Task: estimate the MACE-MPA-0 (machine-learned potential) result for NaBa2O6Cl [Fm-3m, #225].
Answer: lowest zone-centre optic mode frequency (negative when imaginary) -333.5 cm^-1

Q: What does SevenNet-0 (machine-learned potential) give for YGaH6 [Fm-3m, #225]?
A: The Hill-averaged shear modulus GH is 16.72 GPa, the VRH-averaged elastic modulus E is 41.92 GPa, the elastic stiffness constant C11 is 78.53 GPa, the elastic stiffness constant C12 is 3.24 GPa, the elastic stiffness constant C44 is 9.03 GPa and the polycrystalline Poisson's ratio ν (Hill average) is 0.253.

Task: estimate the GW (G0W0@PBE) result for C7H3F2N [P2_1/m, #11] (at a pressure of 4 GPa).
Answer: calculated min. direct gap 5.327 eV

Q: What does ωB97X give for Cu4Cl2IBr [I-4]?
A: The calculated energy gap is 6.99 eV.

Q: What does PET-MAD-S 1.6 (machine-learned potential) give for ordered Sc2Cd0.5Zn0.5Cu [R-3m, #166]?
A: The elastic stiffness constant C44 is 38.11 GPa, the polycrystalline Poisson's ratio ν (Hill average) is 0.285, the longitudinal sound velocity vl (polycrystalline) is 4.990 km s⁻¹, the polycrystalline transverse sound velocity is 2.738 km s⁻¹ and the elastic Debye temperature θD is 343.5 K.

Q: What does r²SCAN+rVV10 give for Nb8Cr [I4/mmm, #139]?
A: The average DOS within approximately ±0.2 eV of the Fermi level is 1.280 states/eV per atom.

Q: What does HISS give for IrNi [I4_1/amd, #141]?
A: The average DOS within approximately ±0.2 eV of the Fermi level is 0.632 states/eV per atom and the avg. Fermi velocity vF is 5.031 10⁵ m/s.

Task: estimate the rev-vdW-DF2 result for C6N4 [P21/c] (+1.6% biaxial strain in the (010) plane).
Answer: average volume per atom 15.3 Å3/atom

Q: What does PET-OMat-S (machine-learned potential) give for Mg3Pt2Cd2 [R-3m, #166]?
A: The average volume per atom is 19.6 Å3/atom.

Q: What does r²SCAN+D3(BJ) give for C2H6Zn [P2_1/c, #14] (at a pressure of 2 GPa)?
A: The lattice parameter along the a axis is 6.491 Å, the lattice constant b is 6.749 Å, the lattice parameter c is 7.504 Å, the D_calc is 2.189 g/cm3, the mean distance to the closest neighbouring atom is 1.183 Å and the smallest first-neighbour distance of zinc is 1.924 Å.

Q: What does r²SCAN give for HfScIr2 [Pm-3m, #221]?
A: The enthalpy of formation is -1.05 eV/atom.

Task: estimate the SevenNet-l3i5 (machine-learned potential) result for LaYAg3Zn [Cm, #8].
Answer: Hill-averaged shear modulus GH 14.42 GPa, VRH-averaged elastic modulus E 40.12 GPa, polycrystalline Poisson's ratio ν (Hill average) 0.391, longitudinal sound velocity vl (polycrystalline) 3.308 km s⁻¹, polycrystalline transverse sound velocity 1.399 km s⁻¹ and elastic Debye temperature θD 165.2 K